r²SCAN+rVV10 gives the Ti$_{2}$V$_{2}$O$_{7}$ (0 1 0) surface [P$\bar{1}$] (15.0-Å-thick slab) a maximum spin magnetic moment on a single atom of 1.593 μ_B.